hexagonal lithium borocarbide in P-6m2 was studied in PBEsol, where its lowest optical phonon frequency at Γ (imaginary shown as negative) equals 348.6 cm-1.